Calculated properties

Crystal; Symmetry; System; Method; Remark; Result
Ti5C3Si2 MAX phase; -; W substituting for Ti (WTi) (site 1 of 3), substitution level 1/20; DFT (LDA); -; electronic DOS in a window of about ±0.4 eV centered on the Fermi energy 0.358 states/eV per atom
Sn2MgNa6; C2/m; -; MACE-MPA-0 (machine-learned potential); without LO-TO splitting; ω_max(Γ) 283 cm^-1
beta-MoMgO4; -; Sn substituting for Mg (SnMg) (site 2 of 2), substitution level 1/8; DFT-HSE06; -; "length of lattice vector a 10.51 Å; cell length b 9.261 Å; lattice constant c 7.064 Å; average distance from the dopant site to its 6 nearest neighbors 2.382 Å; ΔV/V (per-atom volumes) 2.022 %"
Pd2ZrSi2; Cmc2_1; neutral Pd on the Si site (PdSi) (5-fold site), 30-site supercell; DFT-r2SCAN; -; electronic DOS in a window of about ±0.4 eV centered on the Fermi energy 0.448 states/eV per atom
Hf6NbC4N3; Cm; neutral Hf vacancy (site 5 of 6), 42-atom cell; SG4; doubtful: the cells may differ in a second way, such as a distortion that only some of them made, so their differences needn't come from the stated change; electronic DOS in a window of about ±0.4 eV centered on the Fermi energy 0.206 states/eV per atom
PbGeTeO6; P312; -; DFT-HSE06; -; calculated bandgap 3.66 eV
AlCoY2; P4/mmm; (110) surface, d_slab = 9.6 Å; DFT-HSE06; -; net spin moment 0.16 Bohr magnetons per atom
CuBSe2; Pna2_1; Cl substituting for Se (ClSe) (site 1 of 2), substitution level 1/16; DFT-PBEsol; doubtful: the moment doesn't fit the electron count, so bands are partly filled on this k-mesh; "calculated width of the largest electronic gap close to EF 0.711 eV; calculated energy gap between occupied and unoccupied states 0.000 eV"
Sc6As2S; C2/m; -; optB88-vdW; -; electronic DOS in a window of about ±0.4 eV centered on the Fermi energy 0.948 states/eV per atom
VTi2WC4; R3m; (11-20) surface, d_slab = 7.5 Å; DFT-HSE06; -; electronic DOS in a window of about ±0.2 eV centered on the Fermi energy 0.243 states/eV per atom
ZnNi12Sb3; P4/mmm; Ag substituting for Ni (AgNi) (site 3 of 5), dopant: Ag, 4.17%; r²SCAN+rVV10; -; electronic DOS in a window of about ±0.4 eV centered on the Fermi energy 0.723 states/eV per atom
Ni2CuAgSn2; Amm2; -; DFT (LDA); -; electronic DOS in a window of about ±0.4 eV centered on the Fermi energy 0.526 states/eV per atom